DFT results

## rock salt zirconium mononitride (Fm-3m), Y in dilute solid solution
r2SCAN results
E_sol(Y): -2.65 eV
enthalpy of solution of Y at saturation: 0.22 eV
ΔV_rel(Y): 4.1 Å³

## manganese lead silicide (Mn10Pb3Si3) (Cm)
r2SCAN results
K_0: 57 GPa